Formula & System & Method & Remark & Result \\
\hline
Ti substituting for Si at the (113) twin boundary in C54 TiSi2 & substituting on the most open Si site, one antisite atom per 0.72 nm², with a the shortest axis and c the longest & r2SCAN meta-GGA & not checked against measurements & solute segregation energy, referenced to a substitutional site in bulk TiSi$_{2}$ (negative values favour segregation) -1.84 eV \\
S substituting for Si at the coincidence interface of C54 TiSi2(001) with Si-terminated 3C-SiC(111) & solute coverage of one atom per 0.59 nm², surface unit cells matched 3:7, relative rotation 10.7°, 1.6% and 1% strain on SiC, a < b < c setting & r2SCAN meta-GGA & not checked against measurements; an idealized interface, with no sites tried inside the SiC & impurity segregation energy at the most favourable site with respect to a substitutional lattice site in bulk TiSi$_{2}$ (negative = exothermic) -0.53 eV \\
substitution of Si by As at the coherent interface formed by C54 TiSi$_{2}$(001) and the O-terminated (0001) surface of α-quartz SiO$_{2}$ & substituting on the most open Si site, one solute atom per 0.59 nm², matched at 1:1 surface cells, rotated by 0.1°, SiO2 strained by -2.9% and -3.4%, with a the shortest axis and c the longest & r2SCAN meta-GGA & not checked against measurements; an idealized interface, with no sites tried inside the SiO2 & solute segregation energy, referenced to a substitutional site in bulk TiSi$_{2}$ (negative values favour segregation) -0.48 eV \\